Computed values

At the PBEsol+D3(BJ) level, F [Cmce, #64] (at 3 GPa) shows a lowest optical phonon at the zone centre (negative if imaginary) of 95.82 cm⁻¹.

At the optPBE-vdW level, Hf₂S [P6₃/mmc, #194] (+2.4% [11-20] uniaxial strain, lateral dimensions fixed) shows a lowest optical phonon at the zone centre (negative if imaginary) of 72.52 cm⁻¹.

According to GGA-PBEsol, Hf₃Te₂Se [R32, #155] has a lowest optical phonon at the zone centre (negative if imaginary) of 91.15 cm⁻¹.

At the GGA-PBEsol level, CoSi₂ [P4/mmm, #123] shows a lowest optical phonon at the zone centre (negative if imaginary) of 213.1 cm⁻¹.

At the LDA level, Sb₂S₂Se [R-3m, #166] (-2.25% biaxial strain parallel to (0001)) (remark: doubtful: it relaxed to a cell whose proportions differ from the given one's by over 8%) shows a lowest optical phonon at the zone centre (negative if imaginary) of 66.16 cm⁻¹.

According to HSE, Co₅Pt [Cmmm, #65] (remark: doubtful: the run may have ended in a false, metastable or unconverged electronic or spin state) has a lowest optical phonon at the zone centre (negative if imaginary) of -404.8 cm⁻¹.

According to GGA-PBEsol, IrGaGe [F-43m, #216] (at the lattice parameters of CoGaGe) has a lowest optical phonon at the zone centre (negative if imaginary) of 240.9 cm⁻¹.

At the GFN1-xTB (tight binding) level, InAl4P3As2 [Imm2] (-3.6% biaxial strain in the (001) plane) shows a lowest optical phonon at the zone centre (negative if imaginary) of 45.71 cm⁻¹.

According to MACE-MPA-0 (machine-learned potential), MnFeB2 [Amm2] has a lowest optical phonon at the zone centre (negative if imaginary) of 208.3 cm⁻¹.

According to PET-OMat-S (machine-learned potential), Pb₃ZnSe₄ [P4/mmm, #123] has a lowest optical phonon at the zone centre (negative if imaginary) of -115.8 cm⁻¹.

At the HSE level, V₂IrC [R3m, #160] (+0.5% uniaxial strain parallel to [11-20]) shows a lowest optical phonon at the zone centre (negative if imaginary) of 132.6 cm⁻¹.

According to PET-OMAD-S (machine-learned potential), In₂Ga₂P₃Bi [R3m, #160] has a lowest optical phonon at the zone centre (negative if imaginary) of 34.12 cm⁻¹.

According to r²SCAN, Ti₆C [P-31m, #162] has a lowest optical phonon at the zone centre (negative if imaginary) of 138.8 cm⁻¹.

According to MACE-MPA-0 (machine-learned potential), MnTaGaC [P-3m1] has a lowest optical phonon at the zone centre (negative if imaginary) of 68.28 cm⁻¹.

At the r2SCAN+D3(BJ) level, Zr₃Te₅Se [R3, #146] (at the lattice parameters of Pt₃Te₅Se) shows a lowest optical phonon at the zone centre (negative if imaginary) of 35.38 cm⁻¹.

At the GGA-PBEsol level, NbO [Pm-3m, #221] (+2% biaxial strain parallel to (110)) shows a lowest optical phonon at the zone centre (negative if imaginary) of 138.9 cm⁻¹.

According to GGA-PBEsol, NbSiBi [P4/nmm, #129] has a lowest optical phonon at the zone centre (negative if imaginary) of 84.78 cm⁻¹.

At the HSE level, LaCuGa₂ [R-3m, #166] shows a lowest optical phonon at the zone centre (negative if imaginary) of 90.75 cm⁻¹.

According to GGA-PBEsol, Ca6Te2S3Se [C2] (on the lattice of Sr6Te2S3Se) has a lowest optical phonon at the zone centre (negative if imaginary) of 22.46 cm⁻¹, a mean electronic relative permittivity of 5.565 and a long-wavelength refractive index (mean over directions) of 2.359.

At the GGA-PBEsol level, YRu₂GeAs [I4mm, #107] shows a lowest optical phonon at the zone centre (negative if imaginary) of 120.7 cm⁻¹.

According to MACE-MPA-0 (machine-learned potential), NbTa₂C₂ [R-3m, #166] (at the lattice parameters of NbV₂C₂) has a lowest optical phonon at the zone centre (negative if imaginary) of 124.0 cm⁻¹.

According to GFN1-xTB (tight binding), Pb₃CdSe₂Te₂ [R3m, #160] has a lowest optical phonon at the zone centre (negative if imaginary) of 47.41 cm⁻¹.

At the GGA-PBEsol level, Ba2SrH3O3Br3 [R3] (+2% uniaxial strain along [11-20], other dimensions held) shows a lowest optical phonon at the zone centre (negative if imaginary) of 38.37 cm⁻¹, a mean electronic relative permittivity of 3.306 and a long-wavelength refractive index (mean over directions) of 1.818.

According to HISS, Mg3GaN3 [P4/mmm] has a lowest optical phonon at the zone centre (negative if imaginary) of 137.9 cm⁻¹.

At the r²SCAN level, Ti₄Te₃Se [C2, #5] shows a lowest optical phonon at the zone centre (negative if imaginary) of 101.7 cm⁻¹.

According to SevenNet-l3i5 (machine-learned potential), AuNiS₂ [R-3m, #166] has a lowest optical phonon at the zone centre (negative if imaginary) of 74.87 cm⁻¹.

According to MACE-MPA-0+D3(BJ) (machine-learned potential), SnWMoS₆ [Cm, #8] has a lowest optical phonon at the zone centre (negative if imaginary) of 44.33 cm⁻¹.

At the GGA-PBEsol level, chalcopyrite CdGeAs₂ [I-42d, #122] (+3% [110] uniaxial strain, lateral dimensions fixed) shows a lowest optical phonon at the zone centre (negative if imaginary) of 44.29 cm⁻¹.

According to PET-OMAD-S (machine-learned potential), Hf₂In₂N [R-3m, #166] (at 12 GPa) has a lowest optical phonon at the zone centre (negative if imaginary) of 66.61 cm⁻¹.

According to EAM (force field), L12 Au₃Cu has a lowest optical phonon at the zone centre (negative if imaginary) of 83.38 cm⁻¹.

At the r²SCAN level, GeSi₅N₈ [F-43m, #216] shows a lowest optical phonon at the zone centre (negative if imaginary) of 298.6 cm⁻¹, a mean lattice thermal conductivity at 300 K of 82.12 W/(m K) and a mean lattice thermal conductivity at 300 K with a single isotope of each element of 87.53 W/(m K).

At the MACE-MPA-0 (machine-learned potential) level, MgYNO [P4/mmm] shows a lowest optical phonon at the zone centre (negative if imaginary) of -112.2 cm⁻¹.